{"compound": "fluorinated m-HfO2(-111) with 18.3 F/nm²", "system": "reaction Hf(OCH3)2* + F* + CH3OH(g) → Hf(OCH3)3* + HF(g) at a top Hf atom (originally bonded to already come out onto the surface, 6.3 Å from its site, and has 6 F), rebuilt surface, 1.31 nm² simulation cell", "method": "ωB97M-V//r2SCAN+rVV10", "remark": "not checked against measurements; includes a rearrangement of the surface; the surface has many rebuilt forms, and lower ones may exist; the surface is metastable, as it has a lower form", "reaction energy of the ligand uptake step [eV]": 0.17}
{"compound": "clean (10-10)-oriented slab of wurtzite ZnO", "system": "reaction ZnCl2* + PEt3(g) → ZnCl2(PEt3)* at a top Zn atom (originally bonded to 3 O), 1.34 nm^2 surface supercell", "method": "rev-vdW-DF2//r2SCAN+rVV10", "remark": "not checked against measurements; a state may be metastable", "reaction energy of the ligand uptake step [eV]": -1.55}
{"compound": "clean β-Ga2O3(010) surface", "system": "reaction Ga* + H(Me2amd)(g) → Ga(Me2amd)* + H* (on O) (Me2amd = N,N'-dimethylacetamidinate) at a top Ga atom (originally bonded to 3 O), 1.37 nm^2 surface supercell", "method": "ωB97M-V//r2SCAN+rVV10", "remark": "not checked against measurements; the surface is metastable, as it has a lower form", "reaction energy of the ligand uptake step [eV]": -3.72}
{"compound": "Al2O3(0001) (α phase, bare surface)", "system": "reaction Al* + Hdmae(g) → Al(dmae)* + H* (on O) (dmae = 2-dimethylaminoethoxide) at a top Al atom (originally bonded to 3 O), 1.37 nm^2 surface supercell", "method": "r2SCAN+rVV10", "remark": "not checked against measurements", "reaction energy of the ligand uptake step [eV]": -3.55}
{"compound": "(100) face of ZnCl2 in the δ phase", "system": "reaction Zn* + Cl* + CH3OH(g) → Zn(OCH3)* + HCl(g) at a top Zn atom (originally bonded to 4 Cl), 1.82 nm^2 surface supercell", "method": "rev-vdW-DF2//r2SCAN+rVV10", "remark": "not checked against measurements", "reaction energy of the ligand uptake step [eV]": 0.57}
{"compound": "amorphous-phase HfF4", "system": "reaction HfBr3* + F* + SiBr4(g) → HfBr4* + SiFBr3(g) at a top Hf atom (originally bonded to 6 F), 1.39 nm^2 surface supercell", "method": "rev-vdW-DF2//r2SCAN+rVV10", "remark": "not checked against measurements; a state may be metastable; one site of one small amorphous model", "reaction energy of the ligand uptake step [eV]": 0.35}
{"compound": "fluorinated m-HfO2(-111) with 18.3 F/nm²", "system": "reaction Hf* + pyridine(g) → Hf(py)* (py = pyridine) at a top Hf atom (originally bonded to already come out onto the surface, 6.3 Å from its site, and has 6 F), rebuilt surface, 1.31 nm² simulation cell", "method": "RPBE//r2SCAN+rVV10", "remark": "not checked against measurements; the surface has many rebuilt forms, and lower ones may exist; the surface is metastable, as it has a lower form", "reaction energy of the ligand uptake step [eV]": 0.20}
{"compound": "clean (110) facet of rutile-structured TiO2", "system": "reaction Ti* + Htfac(g) → Ti(tfac)* + H* (on O) (tfac = trifluoroacetylacetonate) at a top Ti atom (originally bonded to 5 O), 1.15 nm^2 surface supercell", "method": "HSE06-D3(BJ)//r2SCAN+rVV10", "remark": "not checked against measurements; sensitive to the slab's thickness", "reaction energy of the ligand uptake step [eV]": -2.19}